First-principles data

Q: What does HSE06 hybrid DFT give for CoNi3Si8 (space group Pm-3m) (under uniaxial strain of -2.25% in the [110] direction, other dimensions fixed)?
A: The N(E) within ~0.4 eV of EF is 0.101 states/eV per atom.

Q: What does WC give for FeN (space group I4/mmm)?
A: The N(E) within ~0.4 eV of EF is 1.154 states/eV per atom and the largest atomic spin magnetic moment is 1.936 μ_B.